Simulation summary

Crystal  Symmetry  Method  IP [eV]
AgInSnSe4 (100) surface  I-4  r²SCAN+rVV10  6.00